Calculated properties

| crystal | symmetry | case | functional | remark | formation energy [eV] |
|---|---|---|---|---|---|
| GeSi4C2 | Cm, No. 8 | neutral vacant Si site (Va_Si) (site 1 of 8), 42-atom cell, from the pure elements | LDA | doubtful: it includes the strain energy of another functional's geometry | 0.17 |
| YNb2Pd9 | I4/mmm, No. 139 | neutral vacant Pd site (Va_Pd) (site 4 of 4), 24-atom cell, from the pure elements | AM05 | doubtful: it includes the strain energy of another functional's geometry | 2.41 |
| AgIn2 | Fm-3m, No. 225 | neutral vacant Ag site (Va_Ag), 24-atom cell, Ag-rich | SOGGA | doubtful: it includes the strain energy of another functional's geometry | 0.77 |
| AgTl2AsSe4 | P1 | neutral H interstitial, 32-atom cell, from the pure elements | PBEsol | - | 0.85 |
| MgPd5Ga | P4/mmm, No. 123 | neutral antisite Pd on the Mg sublattice (Pd_Mg), 28-atom cell, from the pure elements | r²SCAN+D3(BJ) | - | 1.65 |
| Sc5In2AlN8 | C222, No. 21 | neutral vacant Sc site (Va_Sc) (site 1 of 4), 48-atom cell, from the pure elements | r²SCAN | - | 9.03 |
| Te3As4 | C2/m, No. 12 | neutral As self-interstitial (As_i), 42-atom cell, As-rich | rev-vdW-DF2 | - | 1.78 |
| In5GaP2As4 | P3m1, No. 156 | neutral antisite Ga on the In sublattice (Ga_In) (site 2 of 5), 36-atom cell, from the pure elements | PBEsol | - | -0.28 |
| In5Ga2P5As2 | Cm, No. 8 | neutral antisite Ga on the In sublattice (Ga_In) (site 3 of 5), 42-atom cell, from the pure elements | HSE06 | doubtful: it includes the strain energy of another functional's geometry | -0.22 |
| TaRu3 | C2/m, No. 12 | neutral vacant Ru site (Va_Ru) (site 3 of 3), 32-atom cell, Ta-rich | PBEsol | - | 2.58 |
| Ba2TiNbO6 | P4/mmm | neutral O interstitial, 30-atom cell, from the pure elements | SCAN | doubtful: it includes the strain energy of another functional's geometry | -0.71 |
| MgMoF5 | C2/c, No. 15 | neutral antisite Mg on the Mo sublattice (Mg_Mo), 28-atom cell, from the pure elements | LDA | not the ground state; doubtful: it includes the strain energy of another functional's geometry | -5.57 |
| Ni7Sn8 | P2/m | neutral Sn vacancy (next to 5 Ni and 1 Sn), 30-atom cell, Ni-rich | r²SCAN | - | 1.53 |
| Zr3Ti3V4Si6 | Amm2, No. 38 | neutral vanadium self-interstitial, 32-atom cell, from the pure elements | MACE-MPA-0 (machine-learned potential) | - | 2.19 |
| La2RuSi | R3m | neutral Ru vacancy, 28-atom cell, from the pure elements | PBEsol | - | 1.74 |
| TaRh2Ni | P4/mmm, No. 123 | neutral H at an interstitial site (H_i), 32-atom cell, from the pure elements | r²SCAN-L | doubtful: it includes the strain energy of another functional's geometry | -0.01 |
| Sr3Zn8Ga3 | P-1, No. 2 | neutral vacant Sr site (Va_Sr) (next to 4 Ga and 12 Zn), 28-atom cell, from the pure elements | PBEsol | - | 2.21 |
| PbCdS2 | P1, No. 1 | neutral antisite S on the Pb sublattice (S_Pb) (site 3 of 3), 24-atom cell, from the pure elements | LDA | doubtful: it includes the strain energy of another functional's geometry | 1.68 |
| K2PbCr2O8 | R-3m | neutral O vacancy (site 1 of 2), 26-atom cell, from the pure elements | r²SCAN+rVV10 | doubtful: it includes the strain energy of another functional's geometry | 4.06 |
| Cd2Hg2Se3Te | P3m1, No. 156 | neutral antisite Hg on the Cd sublattice (Hg_Cd) (next to 1 Se and 3 Te), 32-atom cell, from the pure elements | HSE06 | doubtful: it includes the strain energy of another functional's geometry | 0.75 |
| MgY2Pd3Al4 | P-4m2, No. 115 | neutral vacant Y site (Va_Y), 40-atom cell, from the pure elements | SOGGA11 | doubtful: it includes the strain energy of another functional's geometry | 3.31 |
| Sc2Bi2Sb2Te9 | - | neutral Sb-on-Te antisite (site 8 of 9) in a sheet, 30-atom cell, from the pure elements | r²SCAN+rVV10+SOC | doubtful: it includes the strain energy of another functional's geometry | 0.96 |
| Sb6SeTe8 | - | neutral vacant Sb site (Va_Sb) (next to 1 Se and 5 Te) in a sheet, 30-atom cell, from the pure elements | LAK | doubtful: it includes the strain energy of another functional's geometry | 1.14 |
| rock-salt ScN | Fm-3m | neutral Sc vacancy, 32-atom cell, Sc-rich | LAK | doubtful: it includes the strain energy of another functional's geometry | 9.78 |
| Al2B5N7 | Cm, No. 8 | neutral vacant B site (Va_B) (site 2 of 3), 42-atom cell, from the pure elements | HSE06 | doubtful: it includes the strain energy of another functional's geometry | 8.58 |
| Fe2AlGe | P4/mmm, No. 123 | neutral antisite Fe on the Al sublattice (Fe_Al), 32-atom cell, from the pure elements | r²SCAN | doubtful: the cells may be in different spin or electronic states, so their differences needn't come from the stated change | 0.18 |
| Ca2GaBi4 | I4/mmm, No. 139 | neutral antisite Ga on the Bi sublattice (Ga_Bi), 28-atom cell, from the pure elements | MS0 | doubtful: it includes the strain energy of another functional's geometry | 0.71 |
| FeCoSi | P-62m, No. 189 | neutral antisite Fe on the Co sublattice (Fe_Co), 27-atom cell, from the pure elements | PBEsol | - | 0.21 |
| Mg3GaAlN4 | Cc | neutral Ga-on-Al antisite, 36-atom cell, from the pure elements | SCAN+rVV10 | doubtful: it includes the strain energy of another functional's geometry | 2.19 |
| La2Cu3PtGe4 | P-4m2, No. 115 | neutral vacant Ge site (Va_Ge) (site 1 of 3), 30-atom cell, from the pure elements | r²SCAN | - | 1.07 |
| Mn | Cmcm, No. 63 | neutral lattice vacancy (Va_Mn) (11-fold site), 24-atom cell, from the pure elements | MEAM (force field) | - | 0.83 |
| Ca4AuGa3 | Pmm2, No. 25 | neutral antisite Au on the Ga sublattice (Au_Ga) (site 2 of 3), 32-atom cell, from the pure elements | r²SCAN | - | -0.40 |